Simulation summary

r2SCAN shifted to the HSE06 gap run on Ba2GdO3Br [P4/nmm] finished: refractive index at 589 nm (across c) = 1.93, refractive index at 589 nm (along c) = 1.97
r2SCAN+rVV10 shifted to the HSE06 gap run on HgC4N2H4Cl2 [Imma, #74] finished: refractive index at 589 nm (along a) = 2.06, refractive index at 589 nm (along b) = 1.78, refractive index at 589 nm (along c) = 1.98
r2SCAN+U shifted to the HSE06 gap run on ZnNiGeO4 [Cmcm, #63] finished: refractive index at 589 nm (along a) = 1.93, refractive index at 589 nm (along b) = 1.98, refractive index at 589 nm (along c) = 1.96
r2SCAN shifted to the HSE06 gap run on BaCuPo2O7 [Ama2, #40] finished: refractive index at 589 nm (along a) = 2.67, refractive index at 589 nm (along b) = 2.41, refractive index at 589 nm (along c) = 2.84
r2SCAN+rVV10 shifted to the HSE06 gap run on AgAuH2F8 [C2/m, #12] finished: refractive index at 589 nm (perpendicular to the bc plane) = 1.88, refractive index at 589 nm (along b) = 1.91, refractive index at 589 nm (along c) = 5.26
r2SCAN+rVV10 shifted to the HSE06 gap run on C11H14N4 [P-1] finished: refractive index at 589 nm (at 57° from b) = 1.67, refractive index at 589 nm (at 23° from c) = 1.81, refractive index at 589 nm (at 30° from a) = 1.91
r2SCAN+rVV10 shifted to the HSE06 gap run on Ba2YScS5 [Cmc21] finished: refractive index at 589 nm (along a) = 2.45, refractive index at 589 nm (along b) = 2.50, refractive index at 589 nm (along c) = 2.43
r2SCAN shifted to the HSE06 gap run on InAl4S7 [Pmn21, #31] finished: refractive index at 589 nm (along a) = 2.40, refractive index at 589 nm (along b) = 2.27, refractive index at 589 nm (along c) = 2.49
r2SCAN shifted to the HSE06 gap with spin–orbit coupling run on KBi(IO3)3(OH) [P-1, #2] finished: refractive index at 589 nm (at 33° from a) = 2.00, refractive index at 589 nm (at 29° from c) = 2.12, refractive index at 589 nm (at 13° from b) = 2.18
r2SCAN+U shifted to the HSE06 gap run on Na2CoAuO4 [Amm2, #38] finished: refractive index at 589 nm (along a) = 2.35, refractive index at 589 nm (along b) = 1.69, refractive index at 589 nm (along c) = 2.11
r2SCAN+U+rVV10 shifted to the HSE06 gap run on molybdenum(IV) fluoride [P42/mnm, #136] finished: refractive index at 589 nm (across c) = 1.74, refractive index at 589 nm (along c) = 1.65
r2SCAN+U shifted to the HSE06 gap run on vanadium(IV) oxide [P21/c, #14] finished: refractive index at 589 nm (at 31° from a) = 2.99, refractive index at 589 nm (along b) = 3.26, refractive index at 589 nm (at 31° from c) = 3.69 [measured: VO2 (phase not stated): refractive index = 2.03 (at 1550 nm, metallic phase, above transition)]
r2SCAN+rVV10 shifted to the HSE06 gap run on NaHfCl14 [P1, #1] finished: refractive index at 589 nm (at 40° from a) = 1.65, refractive index at 589 nm (at 53° from c) = 1.62, refractive index at 589 nm (at 13° from b) = 1.75
r2SCAN shifted to the HSE06 gap run on RbNaTiO3 [C2/c, #15] finished: refractive index at 589 nm (along a) = 1.77, refractive index at 589 nm (perpendicular to the ab plane) = 1.86, refractive index at 589 nm (along b) = 1.87
r2SCAN+rVV10 shifted to the HSE06 gap run on PbGa2I6 [R3, #146] finished: refractive index at 589 nm (across c) = 2.45, refractive index at 589 nm (along c) = 2.47
r2SCAN shifted to the HSE06 gap run on Mg2TaN3 [C2/m, #12] finished: refractive index at 589 nm (nearly perpendicular to the ab plane) = 2.69, refractive index at 589 nm (along b) = 2.88, refractive index at 589 nm (at 4° from a) = 2.90
r2SCAN shifted to the HSE06 gap run on SnGeSiO6 [P312, #149] finished: refractive index at 589 nm (across c) = 1.92, refractive index at 589 nm (along c) = 1.89
r2SCAN+rVV10 shifted to the HSE06 gap run on SnCl4·5H2O [C2/c, #15] finished: refractive index at 589 nm (along b) = 1.65, refractive index at 589 nm (at 50° from a) = 1.67, refractive index at 589 nm (at 35° from c) = 1.68
r2SCAN+rVV10 shifted to the HSE06 gap run on RbTlS3 [P21, #4] finished: refractive index at 589 nm (perpendicular to the ab plane) = 2.54, refractive index at 589 nm (along b) = 2.92, refractive index at 589 nm (along a) = 3.06
r2SCAN+U+rVV10 shifted to the HSE06 gap run on NaAgCoBr4 [I-4, #82] finished: refractive index at 589 nm (across c) = 1.88, refractive index at 589 nm (along c) = 1.79
r2SCAN+rVV10 shifted to the HSE06 gap run on CsZr6CI14 [Cmce, #64] finished: refractive index at 589 nm (along a) = 2.74, refractive index at 589 nm (along b) = 2.61, refractive index at 589 nm (along c) = 2.33
r2SCAN+U shifted to the HSE06 gap run on Zn2FeSbO6 [R3, #146] finished: refractive index at 589 nm (across c) = 2.14, refractive index at 589 nm (along c) = 2.11
r2SCAN shifted to the HSE06 gap run on SrCu(CO3)2 [P-1, #2] finished: refractive index at 589 nm (at 42° from c) = 1.56, refractive index at 589 nm (at 22° from b) = 1.76, refractive index at 589 nm (nearly perpendicular to the bc plane) = 1.82
r2SCAN shifted to the HSE06 gap run on CdBeSe2 [Pmc21, #26] finished: refractive index at 589 nm (along a) = 2.54, refractive index at 589 nm (along b) = 2.62, refractive index at 589 nm (along c) = 2.60
r2SCAN+rVV10 shifted to the HSE06 gap run on C7H13O8N [P1, #1] finished: refractive index at 589 nm (at 42° from c) = 1.55, refractive index at 589 nm (at 24° from b) = 1.58, refractive index at 589 nm (at 48° from c) = 1.60
r2SCAN+rVV10 shifted to the HSE06 gap run on K5CuP2 [R-3m, #166] finished: refractive index at 589 nm (across c) = 2.50, refractive index at 589 nm (along c) = 3.17
r2SCAN+U shifted to the HSE06 gap run on TlNiSO4 [P21/m] finished: refractive index at 589 nm (along b) = 1.85, refractive index at 589 nm (perpendicular to the ab plane) = 1.88, refractive index at 589 nm (along a) = 4.12
r2SCAN shifted to the HSE06 gap run on KCoNp2S4 [Cmcm, #63] finished: refractive index at 589 nm (along a) = 2.56, refractive index at 589 nm (along b) = 2.49, refractive index at 589 nm (along c) = 2.85
r2SCAN shifted to the HSE06 gap run on MgCdPdO4 [Imma, #74] finished: refractive index at 589 nm (along a) = 2.37, refractive index at 589 nm (along b) = 2.63, refractive index at 589 nm (along c) = 2.51
r2SCAN shifted to the HSE06 gap run on Tl2NiPu3O12 [C2/m, #12] finished: refractive index at 589 nm (at 14° from a) = 2.51, refractive index at 589 nm (along b) = 2.62, refractive index at 589 nm (at 44° from c) = 2.94
r2SCAN+rVV10 shifted to the HSE06 gap run on cadmium(II) telluride [P63/m, #176] finished: refractive index at 589 nm (across c) = 2.82, refractive index at 589 nm (along c) = 2.79 [measured: CdTe (F-43m): refractive index = 2.67 (at 2000 nm), refractive index = 2.74 (single crystal, average index)]
r2SCAN shifted to the HSE06 gap run on Ba3Cr2H12 [P-3m1] finished: refractive index at 589 nm (across c) = 1.94, refractive index at 589 nm (along c) = 1.92